Compound, Symmetry, Case, Method, max. power factor/τ (T = 300 K) [×10¹⁰ W/(m K² s)], max. power factor/τ (T = 600 K) [×10¹⁰ W/(m K² s)], max. power factor/τ (T = 900 K) [×10¹⁰ W/(m K² s)]
Ba2ZnScB3O9, P-1, conduction electrons, r2SCAN with spin–orbit coupling, 3.2, 6.6, 7.9